* SiGeSb2Se6 [R3]: DFT-r2SCAN (remark: doubtful: it includes the strain energy of another functional's geometry) formation energy referenced to the R3̄ phases of SiSbSe₃ and GeSbSe₃ -1.274 meV per atom